## monoclinic Pb4O2SBr2 in C2/m
HISS results
computed Eg^dir: 2.762 eV
hole effective mass (harmonic mean over directions): 1.093 m0

## orthorhombic Fr2Se3 in Cmc2_1
r2SCAN+D3(BJ) results
computed Eg^dir: 1.137 eV

## rutile titania in P4_2/mnm, (001) surface plane, 5.9 Å slab
DFT (LDA) results
computed Eg^dir: 2.642 eV
expt.: bulk TiO2 (rutile, P42/mnm): smallest direct gap 3.2 eV

## orthorhombic HgCdMgS3 in Imm2
DFT (LDA) results
computed Eg^dir: 0.796 eV

## SrHgO2, (11-20) film, about 12 Å thick, with Mg for the outermost Hg
DFT (PBEsol) results
computed Eg^dir: 2.249 eV

## monoclinic Zn3Be2SSe4 in Cm
HISS results
computed Eg^dir: 3.724 eV
hole effective mass (harmonic mean over directions): 0.391 m0

## ZnSb2 in P21/c
hybrid DFT (HSE06) results
computed Eg^dir: 0.878 eV

## CsO in Cmce, (110) surface, 8.0 Å film
hybrid DFT (HSE06) results
computed Eg^dir: 1.921 eV

## orthorhombic AlInS2Se in Cmc2_1
PBEsol+D3 results
computed Eg^dir: 1.797 eV

## MgCd4Se2Te3 in Cm, (010) surface, 6.7 Å film
HISS results
computed Eg^dir: 2.753 eV

## BaSrMgAs2 in Cmc21, (010) surface, 17.3 Å film
hybrid DFT (HSE06) results
computed Eg^dir: 1.423 eV

## Mg5Se4Te in I-4m2, (100) surface, 6.4 Å film
rVV10 results
computed Eg^dir: 1.829 eV

## NaBC in P63/mmc
DFT (r2SCAN) results
computed Eg^dir: 1.341 eV

## monoclinic AuTlI6 in C2/m
hybrid DFT (HSE06) results
computed Eg^dir: 2.192 eV

## Pb2O3 in Pnma, (001) surface, 5.9 Å film
HISS results
computed Eg^dir: 2.896 eV

## trigonal Al3GaP2As2 in P3m1, (11-20) surface plane, 9.8 Å slab
r2SCAN+rVV10 results
computed Eg^dir: 1.967 eV

## monoclinic GaScY2N4 in C2/m, (010) surface plane, 6.5 Å slab
hybrid DFT (HSE06) results
computed Eg^dir: 2.038 eV

## Ca2SiO4 in C2/c, (010) surface, 11.0 Å film
DFT (LDA) results
computed Eg^dir: 3.649 eV

## CuAlSeTe in Cc
HISS results
computed Eg^dir: 2.680 eV
hole effective mass (harmonic mean over directions): 0.380 m0

## hexagonal SrHOCl in P6_3mc, (11-20) surface plane, 10.3 Å slab
HISS results
computed Eg^dir: 6.534 eV

## orthorhombic Ga2InP2Sb in Imm2
hybrid DFT (HSE06) results
computed Eg^dir: 0.875 eV

## monoclinic Ga5P4Sb in Cm, (010) surface plane, 7.9 Å slab
DFT (r2SCAN) results
computed Eg^dir: 1.540 eV

## InSiO3 in P-31m, (11-20) surface, 7.1 Å film
HISS results
computed Eg^dir: 4.421 eV

## orthorhombic In2PAs in Pmn2_1, (100) surface plane, 4.2 Å slab
DFT (PBEsol) results
computed Eg^dir: 1.702 eV